crystal	system	functional	remark	result
gas-phase reaction AlMe2(OMe) → AlHMe2 + HCHO	-	PBE0-D3(BJ)	not checked against measurements	reaction enthalpy at 298 K 231.9 kJ mol⁻¹; ΔrS(298 K, 1 bar) 144 J/(mol K)
CH₃–Si(111) with 100% coverage of the atop sites	surface Si atom (bonded to C and 3 Si; 1.9 Å below the surface's top heavy atom; one of 9 alike)	r2SCAN on r2SCAN+rVV10 geometries	-	Bader atomic charge q(Si) in the electronic ground state 0.80 e; QTAIM charge of Si in the presence of the core hole, including the hole's charge -0.75 e
a-InGaZnO₄	In atom (bonded to 5 O; 3.59 Å from the defect) at an O vacancy (charge +2; the missing O was bonded to 2 In, 1 Ga and 1 Zn; nearest metals In at 2.3 Å, In at 2.3 Å, Zn at 2.5 Å, Ga at 2.9 Å and Ga at 3.2 Å)	HSE06 on r2SCAN geometries	such values missed their lab check, which had only other elements; a learned potential made the glass	quadrupole coupling constant C_Q of ¹¹⁵In 278 MHz
heavily doped SiGe (F-43m) with 3.12% substitution of Si by In ([In] = 7.3×10²⁰ cm⁻³)	ordered-alloy model without spin-orbit coupling, periodic arrangement of neutral dopant atoms, undoped bulk r2SCAN cell dimensions	HSE06 on r2SCAN geometries	not checked against measurements	scattering potential of the dopant for valence band holes (product of cell volume and r.m.s. matrix element, wave vector change 0.57 Å⁻¹, 0.34 eV from the band edge) 120 eV Å³
abstraction reaction NiCl₂ + SiH₃ → NiCl + SiH₃Cl in the gas phase	-	r2SCAN-D4//ωB97X-D3(BJ)	the same calculation in ωB97M-V missed its lab check on transition metals' reaction enthalpies	enthalpy of reaction at 298 K -42.0 kJ mol⁻¹
monoanion [MoO₂Cl₂(OH)(H₂O)]⁻ in water solution	dist. oct., spin mult. 1	B3LYP-D4/C-PCM with no outer waters	-	min. bond length (Mo-Cl) 2.429 Å; longest Mo–Cl bond 2.594 Å; shortest bond length from Mo to oxo 1.700 Å; longest bond length from Mo to oxo 1.705 Å; molybdenum–hydroxide bond length 1.927 Å; Mo–OH2 bond length 2.435 Å
N vacancy near the interface of Si₃N₄ deposited on the polar faces of GaN	5.5 Å from the Ga-face GaN (0001) interface (interface 1) into the amorphous Si₃N₄, bonded to 3 Si	HISS	one site in one model; includes a wider rearrangement of the stack; the defect moves or rebonds away from this site; not converged with the cell's size; the same calculation in HSE06 missed its lab check	effective U for charge state 0 -1.46 eV
free pair of neutral sodium and tin atoms	Φ = V/VC, with VC the bare-nucleus Coulomb repulsion, lowest electronic state found	scalar-relativistic r2SCAN	not checked against measurements	screening function φ(0.6 Å) 0.0460; screening function φ(0.7 Å) 0.0329; screening function φ(0.8 Å) 0.0243; screening function φ(0.9 Å) 0.0176; screening function φ(1 Å) 0.0123; screening function φ(1.1 Å) 0.00861
free pair of neutral beryllium and scandium atoms	collision treated classically, repulsive wall only, lowest state found, as a function of relative translational energy	scalar-relativistic PBE0	not checked against measurements	transport cross-section σtr at E = 100 eV 1.85 Å²; transport cross-section σtr at E = 300 eV 0.914 Å²; transport cross-section σtr at E = 1000 eV 0.357 Å²; transport cross-section σtr at E = 3000 eV 0.131 Å²
the gas-phase dissociative ionization e⁻ + SiMe2Cl2 → SiMeCl2⁺ + CH3 + 2 e⁻	-	PBE0-D3(BJ)//ωB97X-D3(BJ)	not checked against measurements	thermochemical threshold Eth(0 K) 11.16 eV
ClF3 adsorbed on bare Si0.5Ge0.5(100), with buckled dimers (p(2×2))	coverage 0.82 per nm², reacted: split into Cl (on Ge) and 3 × F (on Si), 3 Cl-F bonds opened	r2SCAN+rVV10	this method missed its lab check; one random arrangement of the alloy	energy of reactive adsorption from the gas phase, negative for exothermic adsorption -13.90 eV
tetragonal (P4mm) PbTiO₃(001) sandwiched between SrO-terminated SrRuO₃(001) electrodes under short-circuit conditions	abrupt interfaces, cubic-phase perovskite SrRuO₃ strained to match a single-domain, TiO₂-terminated film of 21 cation planes	spin-polarized r2SCAN+rVV10 on geometries relaxed without spin	the same calculation in HSE06 missed its lab check; sensitive to spin; carriers spilled into the film in r2SCAN+rVV10, so barriers and fields reflect a pinned band edge, not the interface	Schottky barrier for electrons ΦBn (P away from the contact) 1.35 eV; electron injection barrier at the electrode to which the polarization points -0.20 eV; p-type Schottky barrier with polarisation pointing away from the interface 0.59 eV; φBp at the interface where P points from the film into the electrode 2.14 eV
unsupported 6-cation-layer (001) slab cleaved from ferroelectric o-HfO₂ (Pca21)	c as the polar axis, 1×2 supercell of area 52 Å², positive and negative faces capped with 2 OH⁻ and 2 H⁺ respectively, 1 Hf replaced by Zr in the cation layer nearest the negative face	r2SCAN+rVV10	not checked against measurements; sensitive to the arrangement of H; the k-mesh can miss a band edge	ionisation potential at the positive polar surface 6.89 eV; IP on the negative side of the polarization 5.79 eV; depth of the conduction band minimum below the vacuum level of the positive polar face 2.71 eV; EA (negative polar face) 1.62 eV; theoretical band gap (counting any surface states) 4.18 eV
low-cristobalite SiO₂(101) (single-silanol coverage: 4.9 nm⁻²)	band of the C-C stretch of CH3 bonded to C (mixed with the rock of CH3 bonded to C; bend of CH bonded to two C and Ru; one mode per cell) at the reacting site after the step O-H* + Ru(EtCp)(dmpd) → O-Ru(EtCp)* + Hdmpd (dmpd = 2,4-dimethylpentadienyl), in-plane cell area of 1.6 nm²	GGA-PBEsol	not checked against measurements; the product may have lower forms	infrared band strength per cell for out-of-plane polarisation 0.7 km/mol
an extra Ga atom in hydrogenated amorphous silicon carbonitride (SiCN:H) with 21% H	charge 0, mean over cells' lowest sites	DD-PBE0 on r2SCAN geometries	not checked against measurements; the glass is a bond-switching model; the guest binds to a flaw of the glass in some cells; the glass settled further in some cells	solution energy referenced to the isolated Ga atom -2.44 eV
gas-phase ion-pair formation e⁻ + Mo(O)MeCl → MoOCl⁺ + CH3⁻ + e⁻	-	r2SCAN-D4//ωB97X-D3(BJ)	not checked against measurements	thermochemical threshold Eth(0 K) 11.16 eV